DFT results

Calculations on a neutral vacant Sb site (Va_Sb) (next to 3 Al and 1 Ga) in AlGa2Sb3 (#186) (36-atom cell) with PBEsol+D3(BJ) yield a computed gap between filled and empty levels of 0.000 eV. With r2SCAN+D3(BJ), we obtain for neutral Sr on the Ba site (Sr_Ba) in Ba6PdSr2 (#225) (36-atom cell) a computed gap between filled and empty levels of 0.000 eV.